At the r²SCAN level, an extra La atom in hydrogenated amorphous carbon (a-C:H) with 36% H (charge +1, Fermi level at mid-gap, mean over cells' lowest sites) (remark: not checked against measurements; the glass is a bond-switching model; the glass settled further in some cells) shows an E$_{sol}$ vs. bulk La of 0.54 eV and a solution energy referenced to the isolated La atom of -3.39 eV.
According to LAK on r2SCAN geometries, a Zn atom (bonded to 5 O; 2.85 Å from the defect) at interstitial H (charge +1; as a hydroxyl; nearest metals Ga at 2.4 Å, Ga at 2.5 Å, Zn at 2.8 Å, Zn at 2.9 Å and Zn at 3.3 Å) in a-GaZnO (Ga:Zn = 2:1) (remark: such values missed their lab check; a learned potential made the glass; includes a lasting rearrangement of the glass) has a ⁶⁷Zn quadrupole coupling constant (C_Q) of 18.4 MHz.